Simulation summary

(01-13) Zr2CaCN2 surface in P-3m1, No. 164 / r2SCAN / electron work function: 2.48 eV
WFe2CoP2 in Pmn21 / r²SCAN, by a search for non-collinear orders / net magnetic moment (non-collinear calculation): 4.80 μB per formula unit